DFT results

Within GGA-PBEsol, a Mo_Ta center (site 1 of 2) in monoclinic YScTa2O8 (P2, monoclinic) (1 in every 4 substituted) is found to have a substitution energy E_sub of 3.84 eV.